DFT results

Formula  Symmetry  Case  Method  Remark  Result
bare cubic TaN(100), distorted  -  methoxo(methyl)bis(methylcyclopentadienyl)hafnium adsorbed, supercell area of 1.54 nm²  rev-vdW-DF2//r2SCAN+rVV10  not checked against measurements; a structure isn't fully relaxed; its electronic state is in doubt; the ideal slab's distortion is peculiar to this cell  non-dissociative adsorption energy (negative if bound) -1.80 eV
indium(III) phosphide (InP)  -  substitutional H impurity at the P site, q = 0, H displaced into an interstitial–vacancy-like geometry, n_def = 1 × 10²⁰ cm⁻³  r2SCAN + T-matrix and Boltzmann transport  this method missed its lab check  mean inverse phonon lifetime at 0.5 THz from defect-induced force-constant changes alone 0.16 ns⁻¹; mean inverse phonon lifetime at 1 THz from defect-induced force-constant changes alone 5.2 ns⁻¹; mean inverse phonon lifetime at 1.5 THz from defect-induced force-constant changes alone 82 ns⁻¹; mean inverse phonon lifetime at 2 THz from defect-induced force-constant changes alone 62 ns⁻¹; mean inverse phonon lifetime at 3 THz from defect-induced force-constant changes alone 97 ns⁻¹
fluorinated α-Al2O3(0001), θ(F) = 10.2 nm⁻²  -  ligand transfer F* + Si(CH3)4 → CH3* + SiF(CH3)3, which hands CH3 to a top Al atom (originally bonded to 2 O and 2 F), cell area 1.37 nm²  r2SCAN+rVV10  the starting site has a lower form  carbon-aluminum distance in the transition-state geometry, for the bond that forms 2.00 Å; silicon-fluorine distance in the transition-state geometry, for the bond that forms 2.18 Å; r(Si-C) at the TS, bond broken 2.49 Å; r(F-Al) at the TS, bond broken 1.73 Å; lower bound on the magnitude of the transition-state imaginary frequency 191 cm⁻¹
NiCl2(10-14) with an extra NiCl2 formula unit  -  reaction Ni(hfac)* + Cl* + Hhfac(g) → Ni(hfac)2* + HCl(g) at the added Ni atom (originally bonded to 4 Cl), cell area 1.44 nm²  HSE06-D3(BJ)//r2SCAN+rVV10  not checked against measurements; crowded by its periodic images  ligand uptake energy (negative = exothermic) -0.07 eV
bare platinum(111)  -  tetrakis(dimethylamido)hafnium adsorbed on a full inhibitor layer of aniline (bound by aniline → aniline*; 1.8 per nm²), less one molecule per cell,, A = 1.67 nm², P = 10 Pa  transition-state theory on r2SCAN+rVV10  not checked against measurements; with estimated vibrations  log₁₀ of the equilibrium fractional surface coverage of the undissociated molecule at 250 °C, reactions excluded 0.0
charge-compensated Al-doped tetragonal Hf0.5Zr0.5O2 (P42/nmc) with Al on 6.25% of cation sites and vacancies on 1.56% of O sites  -  Hf15Zr15Al2O63 SQS supercell, one configuration, matched to the polar phase's (111) plane at +1% biaxial strain, own lowest-energy orientation  r2SCAN+rVV10  the tetragonal cell is distorted, and is tetragonal only on average  average Bader charge per Al atom 2.58 e; average Bader charge per Hf atom 2.72 e; average Bader charge per Zr atom 2.70 e; average Bader charge per O atom -1.37 e
α-cristobalite SiO2(101) with 4.9 single silanols per nm²  -  surface O atom (bonded to H and Si, and to Hf of the adsorbate; level with the adsorbate-free surface's top heavy atom) beside reacted Hf(OEt)4 (turned into C8H21HfO4 (with H from the slab, on O)), coverage 0.61 per nm²  PBEsol ΔSCF on r2SCAN+rVV10 geometries  its lab check passed, but had no case like this; other products may be lower  O 1s core-level binding energy (CLBE, from the surface's pre-adsorption vacuum level, aligned to one measured peak) 538.79 eV; O 1s CLS relative to the substrate component 0.85 eV
contact between (111)-oriented fcc Rh and (010)-oriented MnP-type NiSi  -  layers listed bottom to top, 23:5 commensurate supercell, up to 0.4% strain, close-packed directions misaligned by 3° between successive crystals  r2SCAN + Landauer transport  this method missed its lab check on sharp joins of pure metals; an idealized interface; it has moments that may be an artifact; a lower structure may exist  specific resistance (resistance × area) 1.16 fΩ m²; mean reflection coefficient for electrons arriving from the bottom Rh layer 80.1 %; ⟨R⟩ from the top NiSi side 22.2 %; conductance per area from the Landauer formula 0.4423 ×10¹⁵ S/m²
indium(III) arsenide (InAs)  -  substitutional Re impurity at the In site, growth conditions chosen to minimise the dopant's formation energy, chemical potentials of 0 eV (Re) and -0.55 eV (In) referenced to the elements  r2SCAN+rVV10 with HSE06 band edges  the defect may not keep this charge in a larger cell; not checked against measurements  formation energy at the VBM for charge state +3 2.70 eV
anti-CdI2-type dititanium oxide  P-3m1  structure optimized with r2SCAN  DFT-HSE06  -  ballistic-limit conductance per cross-sectional area, current crossing the (0001) plane 0.591 ×10¹⁵ S/m²; ballistic-limit conductance per cross-sectional area, current crossing the (10-10) plane 0.407 ×10¹⁵ S/m²; ballistic-limit conductance per cross-sectional area, current crossing the (11-20) plane 0.395 ×10¹⁵ S/m²; ballistic-limit conductance per cross-sectional area, current crossing the (10-11) plane 0.441 ×10¹⁵ S/m²
cubic diamond (carbon)  -  substitutional F dopant, overall spin moment 1 μB when the defect charge is +2, 0 μB when it is +1  DD-r2SCAN  may be a broken-symmetry spin state  E(2+/+) - E_VBM 0.20 eV; E_CBM - E(2+/+) 5.38 eV
4H-silicon carbide  -  substitutional Zn impurity at the Si site, 4H polytype, charge +1, spin 3/2, on the hexagonal site of Si, about C3v symmetry, nucleus: Zn with 4 C at 2.06 to 2.08 Å, part of the defect, 2.06 Å from the atom with the most spin  DFT-HSE06  -  zinc-67 nuclear quadrupole coupling constant (NQCC) 2.08 MHz; nuclear quadrupole coupling asymmetry η 0.00; local spin population from Voronoi analysis 0.228 electrons; N_s↑ − N_s↓ in the atom's PAW sphere -0.028 electrons; p-projected spin magnetization within the atom's PAW sphere 0.178 electrons; d-orbital spin population in the atom's PAW sphere 0.075 electrons
molybdenum phosphide (MoP)  P-6m2  unsupported (10-10) film with a thickness of 0.84 nm, made, asymmetric slab of 6 atomic layers, ordered Cl adlayer (9.7 atoms/nm²) on the P-terminated top surface  DFT-r2SCAN  not checked against measurements; the adsorbed atoms are so close that they probably repel and overlap  [E(slab + n Cl) − E(slab) − (n/2) E(Cl2)]/n without ZPE -1.23 eV
amorphous 3:1:1 indium-gallium-zinc oxide  -  O atom (bonded to 3 In and 1 Ga; to 2 In and 1 Ga without the defect; 2.88 Å from the defect) at interstitial H (charge -1; as a hydroxyl; nearest metals In at 2.7 Å, In at 2.7 Å, In at 2.9 Å, In at 3.0 Å and Ga at 3.0 Å)  DFT-r2SCAN  such values missed their lab check; a learned potential made the glass; metals trap two of the electrons, and in HSE06 such forms are almost never as stable as charge +1  C_Q (e²qQ/h) of ¹⁷O 2.41 MHz; asymmetry parameter of the nuclear quadrupole interaction 0.58
gaseous Sc(NH2)⁻  -  doublet, anion of: amidoscandium  ωB97X-D3(BJ)  -  ZPE correction 0.610 eV
IGZO (InGaZnO4)  P2/m  In vacancy neighboring a substitutional Hf impurity at the In site, Ga and Zn ordered in rows, charge -1, spin 1/2, on the In site with 6 O at a mean 2.19 Å and the In site with 6 O at a mean 2.19 Å, about C1 symmetry, nucleus: Ga with 5 O at 1.87 to 2.17 Å, 4.8 Å from the atom with the most spin  DFT-HSE06  -  ⁶⁹Ga nuclear quadrupole coupling eQV_zz/h 8.46 MHz; nuclear quadrupole coupling asymmetry η 0.73; local spin population from Voronoi analysis 0.000 electrons